| Crystal | Space group | System | Method | Remark | P_min (q = -1, EF at VBM), lowest principal value of the elastic dipole tensor Pij (P > 0 for expansion) [eV] | Intermediate principal value of the elastic dipole tensor (positive = expansive) for charge state -1, Fermi level at the VBM [eV] | Highest elastic dipole principal value for the defect with charge -1, Fermi level at the top of the valence band (expansion positive) [eV] |
|---|---|---|---|---|---|---|---|
| α-quartz SiO₂ | #154 | B–Sn complex (B_Si–Sn_Si), ground-state configuration in each charge state | DD-r2SCAN | not checked against measurements | -4.8 | -0.9 | 4.6 |